With rev-vdW-DF2//r2SCAN+rVV10, we obtain for H2 adsorbed on amorphous SiO2 with 4.1 OH/nm², functionalized by O-H* + MoOF4 → O-MoOF3* + HF (cell footprint 1.45 nm²) (remark: not checked against measurements; one patch of a glass that a learned potential made; the slab has a lower form) a molecular adsorption energy (negative if bound) of -0.11 eV.